Calculated properties

PET-MAD-S 1.6 (machine-learned potential) predicts that Sc2AuIn3 (P3m1) has a V/N of 22.2 Å3/atom. PBEsol gives WNi7 (Fm-3m) (+2.4% uniaxial deformation along [111], cell otherwise fixed) a theoretical VBM–CBM gap of 0.00 eV. HSE06 gives Ir2Al3 (P63/mmc) (pressurized to 6 GPa) a theoretical VBM–CBM gap of 0.00 eV. BEEF-vdW predicts that MoRu2Ni (P4/mmm) has a N(E) within ~0.2 eV of EF of 0.776 states/eV per atom, a mean magnitude of the group velocity on the Fermi surface of 4.105 10⁵ m/s, a modulus of rigidity (Hill average) of 138.9 GPa, a Young's modulus (Voigt–Reuss–Hill average) of 354.1 GPa, a c11 of 407.1 GPa and a c12 of 163.6 GPa. PET-OMat-S (machine-learned potential) predicts that AgCrRh2 (P4/mmm) has a modulus of rigidity (Hill average) of 69.71 GPa, a Young's modulus (Voigt–Reuss–Hill average) of 183.7 GPa, a c11 of 318.6 GPa, a c12 of 74.46 GPa, a c13 of 125.5 GPa and a c33 of 226.1 GPa. rev-vdW-DF2 predicts that Hf3TiSe7Te (P3m1) has a formation energy from the elements of -1.24 eV per atom. optB88-vdW gives mercury(II) bromide (Cmc21) (remark: doubtful: it relaxed to a cell whose proportions differ from the given one's by over 8%) a lowest Γ-point phonon frequency excluding acoustic modes (imaginary reported as negative) of 14.35 cm⁻¹. PBEsol+SOC predicts that Ca2MnBr6 (R-3) has a magnetic moment per atom of 0.56 Bohr magnetons per atom. optB88-vdW predicts that Co2AgCu3Al2 (R3m) has a N(E) within ~0.2 eV of EF of 0.738 states/eV per atom, a degree of spin polarisation around EF of -26.48 % and a largest local spin magnetic moment μ_spin of 0.619 Bohr magnetons. HSEsol gives NaZnCoH6 (P312) a theoretical VBM–CBM gap of 2.76 eV. PBEsol+DMFT gives Ag2TiS3 (Cmc21) (keeping the Ag2GeS3 lattice) a largest screened d-shell local moment in the paramagnetic phase of 0.000 Bohr magnetons and a max. d-shell μ_inst of 1.484 Bohr magnetons. HISS predicts that KNaMnCl6 (P312) has a theoretical VBM–CBM gap of 2.86 eV. r²SCAN gives Sn4CdSe2Te3 (R3m) a theoretical VBM–CBM gap of 0.15 eV. OFR2 gives Al2Ru (P4/mmm) a V/N of 16.6 Å3/atom. GW (G₀W₀@r2SCAN) predicts that Mg2SnTe4 (I-42m) has a theoretical lowest direct band-gap energy E_dir of 2.550 eV. PBEsol gives Hf4Mo (C2/m) a N(E) within ~0.2 eV of EF of 1.035 states/eV per atom and an energy relative to the R-3m phase of 12.73 meV per atom. r²SCAN gives Ag2AlGaO4 (P2/m) a theoretical lowest direct band-gap energy E_dir of 1.508 eV. PBEsol predicts that Mo3Pt5 (Pmm2) (uniaxially strained by +2.4% along [100]) has a V/N of 15.1 Å3/atom. r2SCAN+D3(BJ) gives HfSnS2Te2 (P-3m1) ((0001) plane strained biaxially by +2%) a V/N of 27.0 Å3/atom. r²SCAN predicts that Sc3Au2Al2Zn2 (Cm) has a length of lattice vector a of 9.905 Å, a length of lattice vector b of 4.412 Å, a length of lattice vector c of 8.352 Å, a density of 7.331 g cm⁻³, a mean distance to the closest neighbouring atom of 2.672 Å and an interaxial angle β in the conventional cell of 117.7 °. LDA predicts that SnTi2SSe5 (P3m1) has a theoretical VBM–CBM gap of 0.00 eV. r2SCAN-L predicts that Fe2CoAl2Ga2 (Fmmm) ((001) plane strained biaxially by -3%) has a N(E) within ~0.2 eV of EF of 0.404 states/eV per atom. PBEsol predicts that SnSi3O8 (C2) has a conduction-band effective mass of 0.80 m0. SevenNet-0 (machine-learned potential) predicts that CuMn2Al3 (P4/mmm) has a c44 of 90.18 GPa, a Voigt-Reuss-Hill Poisson ratio ν_VRH of 0.348, a longitudinal sound velocity vl (polycrystalline) of 6.358 km s⁻¹, a polycrystalline shear wave velocity of 3.069 km s⁻¹ and a ΘD (elastic) of 433.1 K.